Calculated properties

HSE predicts that Ga2SnSr5 (space group Fmmm) has a near-Fermi-level density of states (DOS, window half-width ≈ 0.4 eV) of 0.661 states/eV per atom.
DFT-LDA gives Bi substituting for Te (site 2 of 2) in WMo2Se2Te4 (space group P-6m2) (1 in 16) (remark: doubtful: it includes the strain energy of another functional's geometry) a ΔE_sub of 1.3 eV.
r²SCAN gives a (110)-oriented film of AgAuHf (about 8 Å thick, with cadmium in place of the outermost silver) a vacuum work function of 4.4 eV.
PET-MAD-S 1.6 (machine-learned potential) predicts that Cd4Se5Sn (space group I4/mmm) has a polycrystalline shear modulus in the Voigt-Reuss-Hill approximation of 28.69 GPa, an E_VRH of 74.26 GPa, a c11 of 95.53 GPa, a c12 of 46.74 GPa, a c13 of 37.66 GPa and a c33 of 106.5 GPa.